DFT results

slab model of the monoclinic ZrO₂ (010) surface (P21/c, free-standing, 6 cation layers), 1 NH₃(ads) per side per cell, cell area 27 Å²
functional: one-shot HSE06 on r²SCAN+rVV10 orbitals and geometries
remark: not checked against measurements; sensitive to the arrangement of H; the k-mesh can miss a band edge
mean electron affinity χ of the two faces, referenced to the bulk conduction band minimum: 2.08 eV

a free-standing (001) film of 6 cation layers cut from anatase (I41/amd) TiO2, in-plane lattice relaxed, with areas as cut, bare
functional: one-shot HSE06 on r²SCAN+rVV10 orbitals and geometries
remark: not checked against measurements; one-shot gaps come out too wide in this compound; the k-mesh can miss a band edge
EA (average of both surfaces): 3.80 eV
calculated energy gap (counting any surface states): 4.50 eV

a free-standing (111) film of 2 cation layers cut from polar orthorhombic (Pca21) HfO2, polar axis c, with 4 H2O taken up on each face and 1 × (H⁺ taken off on the positive face and H⁺ added on the negative face) per 45 Å² cell
functional: HSE06 on r²SCAN+rVV10 geometries
remark: not checked against measurements; some molecules are loosely bound and turn easily; sensitive to the arrangement of H; the k-mesh can miss a band edge
electron affinity E_vac − EC (bulk EC, surface with positive bound polarization charge): 0.75 eV
EA (bulk band edge, negative polar face): -0.31 eV

a free-standing (101) film of 12 cation layers cut from non-polar orthorhombic (Pbcn) Hf0.5Zr0.5O2, indexed on a 4.9 × 5.7 × 5.2 Å cell, Hf and Zr in alternate planes, bare
functional: one-shot HSE06 on r²SCAN+rVV10 orbitals and geometries
remark: not checked against measurements; the k-mesh can miss a band edge
EEA from the bulk CB edge on the high-vacuum-level side of the film: 1.74 eV
χ (bulk CBM, lower-E_vac side): 1.67 eV

c-CeO₂(111) (fluorite, Fm-3m, free-standing slab, 5 cation layers), 7 H₂O(ads) per side per cell, cell area 51 Å²
functional: one-shot HSE06 on r²SCAN+rVV10 orbitals and geometries
remark: not checked against measurements; some molecules are loosely bound and turn easily; sensitive to the arrangement of H; one-shot gaps come out too wide in this compound; the k-mesh can miss a band edge
EA (average of both surfaces): 2.08 eV
calculated energy gap (counting any surface states): 4.45 eV